First-principles data

formula	system	theory	remark	bonded O–Ti distance [angstrom]	O(surface)-Ta(adsorbate) bond distance [angstrom]	H-to-acceptor distance in the hydrogen bond received from oxygen [angstrom]
hydroxylated anatase TiO2(001), with 4.7 terminal OH per nm²	surface O atom (bonded to Ti, and to Ta of the adsorbate; accepting an H bond from O; 0.3 Å above the adsorbate-free surface's top heavy atom) beside reacted Ta(NMe2)5 (turned into C10H31N5Ta (with H from the slab, on O)), coverage 0.78 per nm²	r2SCAN+rVV10	the real surface's full reconstruction is left out; other products may be lower	1.78	2.20	1.71